{"compound": "germanium (Ge)", "space_group": "Fd-3m", "system": "sulfur replacing germanium at the Shockley partial of 30° character, Burgers vector 1/6⟨112⟩, line along ⟨110⟩, glide plane (111), core structure: glide set, with its core atoms paired along the line, one defect per 16.1 Å of line", "method": "HSE06 on r2SCAN geometries", "remark": "the same calculation in r2SCAN missed its lab check in Si; an electronic state is unsure", "binding energy to the dislocation (positive if they attract, Fermi level at mid-gap, charge 0 at the core and +1 in the bulk) [eV]": 1.23, "binding energy to the dislocation (positive if they attract, charge 0) [eV]": 1.28}
{"compound": "wurtzite aluminium nitride", "system": "Au substitutional on Al, net spin 2 μB at charge +2 and 3 μB at charge +1", "method": "HISS", "remark": "this method missed its lab check", "transition level above valence band (+2/+1) [eV]": 0.50, "transition level below conduction band (+2/+1) [eV]": 6.12}
{"compound": "alpha-NbO2", "space_group": "I41/a", "system": "interstitial N", "method": "r²SCAN", "remark": "this charge state isn't settled", "Bader charge of the N atom (defect charge +3) [e]": -1.37, "Bader charge of the N atom (defect charge +1) [e]": -1.38, "Bader charge of the N atom (defect charge -3) [e]": -1.39}
{"compound": "gas-phase reaction MoH2Cp2 + cyclo[NHSiH2NHSiH2] → MoH(NHSiH2NHSiH3)Cp2", "system": "second reactant: a molecular model of a silazane ring of two Si; surface modeled: silicon nitride", "method": "ωB97X-D3(BJ)", "Mo-H distance (reacting bond in the first reactant) [Å]": 1.67, "Mo-H Mayer bond order (reacting bond in the first reactant)": 0.84, "Hirshfeld charge on the Mo in the first reactant [e]": 0.35}
{"compound": "hafnium zirconate (HfZrO4)", "space_group": "Pc", "system": "interstitial N atom, net spin 1 μB at charge 0 and 0 μB at charge -1", "method": "r²SCAN", "remark": "one vibration describes it poorly; the host also self-traps holes; from an extrapolated curve; such barriers missed their lab check, and real ones can be far lower", "classical capture barrier from the configuration-coordinate curves (hole capture at charge -1) [eV]": 0.04}
{"compound": "α-aluminum(III) oxide", "system": "interstitial H atom next to a Mg substitutional on Al, net spin 1 μB at charge -1 and 0 μB at charge -2, in a metastable form at charge -1", "method": "DD-r2SCAN + one-dimensional multiphonon theory with HSE06 coupling", "remark": "one charge is never the lowest (negative U); the pair isn't bound at some charges; such values missed their lab check badly, and real capture can be far faster", "direct multiphonon capture cross-section at 300 K (electron capture at charge -1) [cm²]": 3.8e-17}
{"compound": "Ga in place of Ti at the head-to-tail 90° domain wall on (101) in tetragonal PbTiO3", "system": "charge -1, defect at (0.5, 0.5, 0.5) of the non-polar parent's cell, one defect per 89 Å² of wall", "method": "r2SCAN+rVV10", "remark": "not checked against measurements; a lower bound", "barrier for the same area of wall without the defect [eV]": 0.043}
{"compound": "surface reaction SiH3N(CH3)2* → SiH2N(CH3)2* + H* on silicon-terminated Mo3Si(110) precovered with 3.7 N(CH3)2/nm²", "system": "1.35 nm² cell", "method": "harmonic transition-state theory on r2SCAN+rVV10//rev-vdW-DF2", "remark": "the same calculation in rev-vdW-DF2 missed its lab check on clean surfaces' barriers; the layer rearranges into a higher form than its reference, and a lower one may exist; the search may have missed a lower arrangement of the layer; any barrier to entering the layer is left out; may be too fast, as any rise to the separated fragments isn't counted", "log10 of the reaction probability per collision from the gas (300 °C, if the layer doesn't block it)": 0.0}
{"compound": "AlH3(N(CH3)3) adsorbed on Al-terminated Al3Ta(110) precovered with 15.1 F per nm²", "system": "1.4 nm² cell", "method": "rev-vdW-DF2", "remark": "the surface itself rearranges; the layer rearranges into a lower form than its reference; an adsorbed state may be short-lived; the layer has a lower arrangement that the search missed; the search may have missed a lower arrangement of the layer; may include a further rebuilding of the surface", "net Bader charge on the adsorbate [e]": 0.18, "work function change on adsorption [eV]": -1.48, "highest harmonic wavenumber of the adsorbate [cm-1]": 3120}
{"compound": "*BH3 → *BH2 + *H on Ir(211) predosed with boron to 3.7 atoms nm⁻²", "system": "1.09 nm² cell", "method": "RPBE//rev-vdW-DF2", "remark": "a bond is so stretched that an adsorbate may be little more than its pieces; an adsorbed state may be short-lived; no saddle was found on the path; the top lies below the separated reactants or products", "energy of the proposed path's top above the adsorbed reactant [eV]": 0.13}
{"compound": "α-cristobalite SiO2(101) with 4.9 single silanols per nm²", "system": "reaction O-Mn(C5H5)* + N2H4 → O-Mn(NHNH2)* + CpH (co-reactant's ligand exchange; following O-H* + MnCp2 → O-Mn(C5H5)* + CpH; the grafted Mn is bonded to one O and one OH of the surface), 1.63 nm² cell", "method": "rev-vdW-DF2//r2SCAN+rVV10", "remark": "r2SCAN+rVV10 missed its lab check on barriers; the reference surface isn't in its lowest form", "activation barrier (from the adsorbed state) [eV]": 0.91, "transition-state energy (relative to the separated reactants) [eV]": -0.03}
{"compound": "hexacoordinate site on the (100) face of ScF3", "system": "reaction Sc(HCOO)* + 2 F* → Sc vacancy + ScF2(HCOO)(g) at a top Sc atom (originally bonded to 6 F), 1.62 nm² cell", "method": "ωB97M-V//r2SCAN+rVV10", "remark": "not checked against measurements; includes a rearrangement of the surface; the vacancy's form may be peculiar to r2SCAN+rVV10", "desorption energy of the etch product [eV]": 5.04}
{"compound": "4H-SiC:Cd (P63mc, 1.56% of C sites, [Cd] = 7.6×10²⁰ cm⁻³)", "system": "periodic array of neutral dopants, site beside 4 Si (hexagonal), at the undoped r2SCAN lattice, site symmetry 3m, no spin-orbit coupling", "method": "LAK on r2SCAN geometries", "remark": "not checked against measurements; one dopant per cell can't show mixed charge states", "number of free carriers per dopant in the host's bands": 0.00}
{"compound": "surface reaction Ni(PF3)2_ads → Ni(PF3)_ads + PF3_ads on Ni2Al3(10-11), Al termination", "method": "harmonic transition-state theory on RPBE//rev-vdW-DF2", "log10 of the forward rate constant in s⁻¹ (200 °C)": 0.4, "log10 of the forward rate constant in s⁻¹ (300 °C)": 2.6, "log10 of the forward rate constant in s⁻¹ (400 °C)": 4.1}
{"compound": "elementary reaction ZrF4(ads) + AlCl2(ads) → AlCl2F(ads) + ZrF3(ads) on the Al-terminated (110) surface of ZrAl3 (D0_23)", "method": "r2SCAN+rVV10//rev-vdW-DF2", "remark": "the same calculation in rev-vdW-DF2 missed its lab check", "activation barrier from the separately adsorbed reactants [eV]": 0.72}
{"compound": "hexagonal lanthanum sesquioxide", "system": "La monovacancy next to a Hf substitutional on La, charge +1, spin 1/2, about C1 symmetry, nucleus: La with 8 O at 2.29 to 2.95 Å, 2.79 Å from the atom with the most spin", "method": "HSE", "remark": "a lower, rearranged state exists; the isotropic part lacks core polarization", "isotropic ¹³⁹La hyperfine coupling a [MHz]": -10.8, "axial ¹³⁹La hyperfine coupling b (A∥ = a + 2b) [MHz]": 2.92}
{"compound": "stannic sulfide (SnS2)", "space_group": "P-3m1", "system": "1T polytype, in tension along [2-1-10], other stresses relaxed", "method": "r2SCAN+rVV10", "volume change (at 15% tensile strain) [%]": 4.9}
{"compound": "indium zinc oxide (amorphous, 1 In per 1 Zn)", "system": "O atom (bonded to 2 In and 2 Zn; 3.13 Å from the defect) at interstitial H (charge -1; as a hydroxyl; nearest metals In at 2.5 Å, In at 2.7 Å, In at 2.8 Å, In at 2.8 Å and In at 3.1 Å)", "method": "HSE06 on r2SCAN geometries", "remark": "such values missed their lab check; a learned potential made the glass; it may ionize in a larger cell; metals trap two of the electrons, and in HSE06 such forms are almost never as stable as charge +1", "quadrupole coupling C_Q of ¹⁷O [MHz]": 2.25}
{"compound": "the reaction CHCHCCH(O)CH2CH2CCH* + O* → CHCHCCH(O)CH2CH2CC* + OH* on Rh(100)", "method": "harmonic transition-state theory on rev-vdW-DF2", "remark": "this method missed its lab check on barriers", "log10 of the forward rate constant in s⁻¹ (200 °C, per site at unit coverages)": 0.7, "log10 of the forward rate constant in s⁻¹ (300 °C, per site at unit coverages)": 2.8, "log10 of the forward rate constant in s⁻¹ (400 °C, per site at unit coverages)": 4.3, "log10 of the backward rate constant in s⁻¹ (300 °C, per site at unit coverages)": 2.2}
{"compound": "•Ga≡As3 defect near the Al2O3/In0.5Ga0.5As(110) interface", "system": "1.2 Å into the In0.5Ga0.5As from interface 1, the upper (110) face of In0.5Ga0.5As against Al2O3, total charge 0, reaction: Ga-H → bare Ga + H in a nearby bond", "method": "r2SCAN + transition-state theory with a kT/h prefactor", "remark": "one path at one site in one model; the bonds that change differ from those named; an end point may not be fully relaxed; not checked against measurements", "log10 of the zero-point-corrected forward rate per second (at 125 °C)": -4.5, "log10 of the zero-point-corrected forward rate per second (at 400 °C)": 2.8}
{"compound": "amorphous InGaZnO4 surface with 6.9 OH groups per nm²", "system": "band of the bend of OH bonded to In and Zn (the lower in wavenumber of 2 such; one mode per cell) at the reacting site before the step O-H* + O-SiH2(NHtBu)* → (O)2SiH2* + tBuNH2 (earlier: SiH2(NHtBu)2 binds at O-H and loses NHtBu as tBuNH2), 1.2 nm² cell", "method": "GGA-PBEsol", "remark": "such values missed their lab check in r2SCAN+rVV10; one small patch, and a learned potential made the glass; less sure, as it couples to atoms that were held", "harmonic wavenumber [cm-1]": 700}
{"compound": "beta-gallium sesquioxide", "system": "Ga monovacancy next to a Si substitutional on Ga, charge -2, at a 4-fold site of Ga, Ci but nearly C2h symmetry", "method": "RPBE at r2SCAN's lattice", "mean distance from Si to 2 O neighbours (for the defect's Si) [Å]": 1.766}
{"compound": "zinc-blende cadmium(II) telluride", "space_group": "F-43m", "system": "Ta substitutional on Cd", "method": "HSE", "remark": "a charge may not be stable; a further charge may be stable", "highest stable charge [e]": 3}
{"compound": "amorphous In-Ga-Zn oxide (In:Ga:Zn = 2:1:2)", "system": "O atom (bonded to 1 In and 3 Zn; 3.07 Å from the defect) at an O vacancy with one H 3.2 Å away (charge -1; as H on metal; the missing O was bonded to 1 In, 1 Ga and 2 Zn; the metals nearest to the vacant site are Ga at 1.5 Å, In at 1.9 Å, Zn at 2.2 Å, In at 3.0 Å and In at 3.6 Å)", "method": "HSE06 on r2SCAN geometries", "remark": "such values missed their lab check; a learned potential made the glass; metals trap two of the electrons, and in HSE06 such forms are almost never as stable as charge +1", "quadrupole coupling C_Q of ¹⁷O [MHz]": -1.66}
{"compound": "diamond (carbon)", "system": "Y substitutional, net spin 1 μB at charge 0 and 0 μB at charge -1", "method": "HISS", "remark": "this method missed its lab check", "transition level above valence band (0/-1) [eV]": 2.68, "transition level below conduction band (0/-1) [eV]": 3.34}
{"compound": "amorphous Ga-Zn oxide (Ga:Zn = 1:2)", "system": "Zn atom (bonded to 4 O; 2.95 Å from the defect) at interstitial H (charge -1; as a hydroxyl; nearest metals Zn at 2.4 Å, Zn at 2.4 Å, Zn at 2.4 Å, Zn at 2.7 Å and Ga at 2.9 Å)", "method": "r²SCAN", "remark": "not checked against measurements; a learned potential made the glass; it may ionize in a larger cell; metals trap two of the electrons, and in HSE06 such forms are almost never as stable as charge +1; includes a lasting rearrangement of the glass; without the cell's charged background, about 0.2 eV higher per unit of positive charge; with the core hole its sign may differ", "initial-state Zn 1s binding-energy shift (relative to its element's mean in the defect-free film) [eV]": -0.49, "initial-state Zn 1s binding-energy shift (relative to the same atom without the defect) [eV]": 0.04}
{"compound": "c-boron nitride", "system": "C substitutional on B, net spin 1 μB at charge 0 and 0 μB at charge -1", "method": "HISS + one-dimensional multiphonon theory with HSE06 coupling", "remark": "one charge is never the lowest (negative U); near or past the s-wave limit, so it only shows fast capture; such values missed their lab check badly, and real capture can be far faster", "direct multiphonon capture cross-section at 300 K (electron capture at charge 0) [cm²]": 1.3e-13}
{"compound": "reaction Rh(Cp)* → Rh(cyclo[CCHCHCHCH])* + H* on Al/Rh-terminated RhAl(110) precovered with 3.0 Cl per nm²", "system": "1.01 nm² cell", "method": "r2SCAN+rVV10//rev-vdW-DF2", "remark": "the same calculation in rev-vdW-DF2 missed its lab check on clean surfaces' barriers", "activation barrier from the adsorbed reactant [eV]": 1.33, "reverse activation barrier from the separately adsorbed products [eV]": 1.12}
{"compound": "anatase titanium(IV) oxide", "space_group": "I4_1/amd", "system": "Al substitutional on Ti, net spin 2 μB at charge +1 and 1 μB at charge 0", "method": "HSE", "remark": "the same atoms are lower as another defect", "mass-weighted displacement ΔQ between the charge states (+1/0) [amu^½ Å]": 2.43, "largest displacement of an atom between the charge states (+1/0) [Å]": 0.20}
{"compound": "amorphous phase of In-Ga-Zn-O with 10:1:1 cation stoichiometry", "system": "In atom (with a share of the trapped electrons; neighbours O at 2.15, 2.16 and 2.24 Å; nearest metal In at 2.85 Å; 2.09 Å from the defect) at an O vacancy holding one H (charge -1; as H on metal; the missing O was bonded to 3 In and 1 Zn; nearest metals In at 2.1 Å, In at 2.1 Å, Zn at 2.2 Å, In at 2.6 Å and Zn at 3.7 Å)", "method": "r²SCAN", "remark": "such values missed their lab check, which had only other elements; a learned potential made the glass; it may ionize in a larger cell; metals trap two of the electrons, and in HSE06 such forms are almost never as stable as charge +1; the sign means little, as η is near 1", "quadrupole coupling C_Q of ¹¹⁵In [MHz]": 330, "field-gradient asymmetry η": 0.99}
{"compound": "cleavage of the Ge–Si bond by HF in water for the Ge(SiH3)(OH)F-SiH3 cluster model of SiGe", "system": "3 further explicit waters, etchant at 1 mol/L, associative path", "method": "ωB97M-V/SMD//B3LYP-D4", "remark": "this method missed its lab check; ωB97M-V's barriers for Ge and SiGe are far above those from measured etch rates", "gas-phase electronic part of the Gibbs energy barrier at 25 °C [kJ/mol]": 139.8, "continuum solvation part of the Gibbs energy barrier at 25 °C [kJ/mol]": -35.4, "zero-point part of the Gibbs energy barrier at 25 °C [kJ/mol]": 3.7, "thermal enthalpy part of the Gibbs energy barrier at 25 °C [kJ/mol]": 0.1, "entropic (-TΔS) part of the Gibbs energy barrier at 25 °C [kJ/mol]": 49.8}
{"compound": "SiO2/4H-SiC(11-20) interface", "system": "C atom (bonded to 3 Si at 1.77 to 1.78 Å; 2.1 Å from the defect's centre; 5.5 Å into the 4H-SiC from the interface) at a Si vacancy (charge -3; spin moment 1 μB; 3.8 Å into the 4H-SiC from the interface) in a stack", "method": "PBEsol ΔSCF on HSE06 geometries", "remark": "atoms' shifts narrowly missed their lab check; one small model of the interface; the mean of any spin-split line", "core-level C 1s binding-energy shift (relative to the mean line inside the 4H-SiC without the defect) [eV]": -2.87}